Simulation summary

| Formula | Space group | Case | Functional | Remark | Result |
|---|---|---|---|---|---|
| Mg3ZnIn | C2/m | (110) surface, 8.1 Å film | PBEsol+D3(BJ) | doubtful | near-Fermi-level density of states (DOS, window half-width ≈ 0.2 eV) 0.352 states/eV per atom |
| ZrTi5 | P-62m | - | GGA-PBEsol | - | near-Fermi-level density of states (DOS, window half-width ≈ 0.2 eV) 1.140 states/eV per atom |
| CoAuCuSn₃ | P3̄m1 | (101̄0) surface, 3.5 Å slab | GGA-PBEsol | - | near-Fermi-level density of states (DOS, window half-width ≈ 0.2 eV) 0.832 states/eV per atom |
| Pd₄Au₄Bi | I4/mmm | - | GGA-PBEsol | - | near-Fermi-level density of states (DOS, window half-width ≈ 0.2 eV) 0.365 states/eV per atom; G_VRH 34.02 GPa; E_VRH 95.55 GPa; elastic constant C11 230.3 GPa; elastic constant C12 116.0 GPa; elastic constant C13 152.6 GPa |
| Ga8Sn | I4/mmm | - | r²SCAN | - | near-Fermi-level density of states (DOS, window half-width ≈ 0.2 eV) 0.367 states/eV per atom |
| SrFeN₂ | - | film, in (110) orientation,, film thickness ~9 Å, plane indexed on the ordered lattice, As replacing the outermost N atoms | SOGGA | - | near-Fermi-level density of states (DOS, window half-width ≈ 0.2 eV) 0.559 states/eV per atom |
| ScAuAg | I4mm | - | TM | - | near-Fermi-level density of states (DOS, window half-width ≈ 0.2 eV) 0.373 states/eV per atom; average Fermi velocity 5.415 10⁵ m/s |
| Y₃IrAg₂ | P3̄m1 | (101̄0) surface, 4.3 Å slab | GGA-PBEsol | - | near-Fermi-level density of states (DOS, window half-width ≈ 0.2 eV) 0.867 states/eV per atom |
| IrPt | P4/nmm | (100) surface, 8.2 Å film | r2SCAN+SOC | - | near-Fermi-level density of states (DOS, window half-width ≈ 0.2 eV) 1.309 states/eV per atom |
| Ba₂AgO₄ | I4/mmm | - | r2SCAN-L | - | near-Fermi-level density of states (DOS, window half-width ≈ 0.2 eV) 0.222 states/eV per atom |
| TaWSi | Ima2 | (010) surface, 9.0 Å film | GGA-PBEsol | - | near-Fermi-level density of states (DOS, window half-width ≈ 0.2 eV) 0.882 states/eV per atom |
| La₃Mn₂N₅ | Immm | - | GGA-PBEsol | not the ground state | near-Fermi-level density of states (DOS, window half-width ≈ 0.2 eV) 0.534 states/eV per atom; spin polarization near the Fermi level 41.06 %; G_VRH 86.66 GPa; E_VRH 220.8 GPa; largest local spin magnetic moment μ_spin 1.699 Bohr magnetons; ν_VRH 0.274 |
| LaRhGe2 | Cmcm | - | HSE | - | near-Fermi-level density of states (DOS, window half-width ≈ 0.2 eV) 0.393 states/eV per atom |
| CaMgPt2Al2 | P-3m1 | (10-10) surface, 7.6 Å film | GGA-PBEsol | - | near-Fermi-level density of states (DOS, window half-width ≈ 0.2 eV) 0.452 states/eV per atom |
| Pt₃Sb₂ | Ibam | - | r2SCAN+D3(BJ) | - | near-Fermi-level density of states (DOS, window half-width ≈ 0.2 eV) 0.285 states/eV per atom |
| quaternary Heusler TiFeCoSn | - | (110) surface, 4.2 Å slab | r²SCAN | doubtful | near-Fermi-level density of states (DOS, window half-width ≈ 0.2 eV) 0.789 states/eV per atom; spin polarization near the Fermi level -30.41 %; largest local spin magnetic moment μ_spin 2.719 Bohr magnetons |